Computed values

| Crystal | Symmetry | Case | Theory | Result |
|---|---|---|---|---|
| orthorhombic CuCdGaS₃ | C222₁, no. 20 | - | hybrid DFT (HSE06) | computed least direct gap 1.89 eV; computed band gap with spin-orbit coupling 1.88 eV; density 4.51 g/cm³; energy above competing phases 21 meV/atom |
| chalcopyrite CdSiAs2 | I-42d | gap: HSE06, wavelength: 589, thickness: 500 | r²SCAN with spin-orbit coupling, by independent particles and with the shift to HSE06's gap, where absorption reaches 1 per μm | photon energy at which absorption reaches 1 per μm with spin-orbit coupling 1.58 eV |
| triclinic SrV₂(P₂O₇)₂ | P-1, no. 2 | - | r²SCAN+U | volume 12.3 Å³ per atom |
| tetragonal LiCuO | I4/mmm, no. 139 | - | hybrid DFT (HSE06) | computed least direct gap 3.07 eV; density 4.19 g/cm³; energy above competing phases -17 meV/atom |